formula	case	functional	remark	result
TiN(100) after 2.8 per nm² N-to-3 Cl replacements on the bare surface	recoil ejection of N from the surface, PKA: N with 4 N–Ti bonds to the surface, depth from topmost atom: 2.65 Å, E_PKA = 11.79 eV, direction: outward normal, cell: 0.71 nm², temperature: 0 K, one trajectory	r2SCAN molecular dynamics	-	magnetisation integrated within the N's atomic spheres at t = 66.49 fs 0.70 μ_B; magnetisation integrated within the N's atomic spheres at t = 122 fs 0.89 μ_B; magnetisation integrated within the N's atomic spheres at t = 144.46 fs 1.76 μ_B; magnetisation integrated within the N's atomic spheres at t = 160.36 fs 1.91 μ_B; magnetisation integrated within the N's atomic spheres at t = 174.63 fs 1.92 μ_B
amorphous InGaZnO4 of low density (5.24 g/cm³)	O atom (of those within 4 Å) whose 1s level changes most at an O vacancy holding one H (charge -1; with two electrons trapped on metals)	r2SCAN ΔSCF	not checked against measurements; a learned potential made the glass; some sites may ionize in a larger cell; some sites include a lasting rearrangement of the glass; most sites are probably less stable than at charge +1	1-sigma scatter of the oxygen 1s core-electron binding energy shift (ΔCEBE) across 30 sites 0.42 eV